Simulation summary

OH-terminated SiO<sub>2</sub>(101) (α-cristobalite, single silanols, 4.9 OH nm⁻²), etch step (*O)SiCl3 + Cl2(g) → *OCl + SiCl4(g) (Cl2 breaking the last Si-O back bond; once the site has reacted with 2 HCl), 1.63 nm² surface cell
functional: rev-vdW-DF2//r²SCAN+rVV10
remark: not checked against measurements
reactant adsorption energy (negative if bound): -0.28 eV
overall reaction energy (isolated reactants to isolated products): 1.36 eV
adsorbed product complex energy with respect to the isolated reactants: 1.02 eV
energy required to desorb the volatile reaction product: 0.34 eV

F-covered Si(110) with one adatom bound to each topmost Si, etch step (*Si)SiF3 + H2O(g) → *SiH + SiF3(OH)(g) (H2O breaking the last Si-Si back bond; once the site has reacted with 2 F2), 1.25 nm² surface cell
functional: RPBE//r²SCAN+rVV10
remark: not checked against measurements
reactant adsorption energy (negative if bound): 0.02 eV

Ge(111) surface covered with adsorbed hydrogen, reaction GaCl3(g) + H* → GaCl2* + HCl(g) (exchange with a surface group; the two bonds swap partners) at a surface Ge atom, 1.25 nm² surface cell
functional: rev-vdW-DF2//r²SCAN+rVV10
remark: not checked against measurements
adsorption energy before reaction (negative if bound): -0.63 eV
reaction energy ΔE, separated reactants → separated products: -0.05 eV
product-complex energy relative to the separated reactants (products adsorbed, not yet desorbed): -0.35 eV
energy cost of desorbing the gaseous product from the surface: 0.30 eV